formula & case & functional & length of the C-N bond before it breaks [angstrom] \\
\hline
otherwise H-saturated diamond(001)-2×1 slab & reaction NH2* → NH2(g) (desorption of a radical) at a surface C atom, C-H at a neighbouring site, 1.01 nm² periodic surface cell & r2SCAN+rVV10 & 1.45 \\